First-principles data

[DFT-PBEsol] CuNiSeTe [R3m, No. 160], (11-20)-oriented surface, 7.3-Å-thick slab: work function = 4.77 eV
[DFT-PBEsol] β-Ge3N4 [P63/m], (0001) surface, 7.7 Å film: ionization energy = 5.99 eV
[DFT-PBEsol] Tl2PbSnTe4, (100)-oriented film, ~7 Å thick ({0001} of the parent hexagonal lattice): lattice constant a = 4.468 Å, lattice constant b = 7.706 Å, mean distance to the nearest neighbour = 3.048 Å, height between the outermost atoms = 6.624 Å
[DFT-PBE] Pt2Ni3 [C2/m], (100) surface, 3.7 Å film: surface energy = 2.03 J/m²
[AM05] W2GeSi3 [Cmmm, No. 65] (remark: doubtful: it includes the strain energy of another functional's geometry): formation energy = -0.37 eV per atom
[DFT-PBEsol] MgCd2ZnO4 [P3m1, No. 156]: lattice constant a = 3.388 Å, lattice constant c = 11.25 Å
[MS2] MgSc2Ga2 [P4/mbm]: density of states within about 0.4 eV of the Fermi level = 0.654 states/eV per atom
[DFT (LDA)] FeNi5Ga2N2 [I4/mmm, No. 139] (remark: doubtful: it includes the strain energy of another functional's geometry): energy of mixing from Fe3GaN and Ni3GaN in the Pm-3m structure = 7.723 meV/atom
[PET-OMat-S (machine-learned potential)] Ni2PAsS2 [P2_1, No. 4], (001)-oriented surface, 16.9-Å-thick slab: surface energy = 0.42 J/m²
[DFT-PBE] PbGeO4, (010) film, about 10 Å thick ({110} on the underlying tetragonal axes), with S for the outermost O: work function = 6.18 eV
[DFT-PBEsol] GaY2N3 [P3m1, No. 156]: lattice constant a = 3.607 Å, lattice constant c = 16.67 Å
[rev-vdW-DF2] MoCrS2Se2 [P3m1, No. 156], neutral point defect V_Se (next to 3 Cr), cell size N_atoms = 24 (remark: doubtful: the moment doesn't fit the electron count, so bands are partly filled on this k-mesh): theoretical gap between filled and empty levels = 0.000 eV